Calculated properties

formula; theory; calculated electronic band gap [eV]
matlockite-type PbFI; rev-vdW-DF2; 1.7